Computed values

According to PET-OMat-S (machine-learned potential), HfZrPd2Sn2 [P-4m2] (1 + 1 superlattice) has a bulk modulus of 117 GPa.